crystal; symmetry; system; functional; DFT-RPBE adsorption energy E_ads of H [eV]; *CH₃ adsorption energy ΔE from RPBE [eV]; RPBE-calculated ΔE_ads(H) − ΔE_ads(CH₃) [eV]
(10-1) Y₆RhTe₅ surface; C2/m, #12; slab: large; RPBE; -0.79; 0.37; -1.16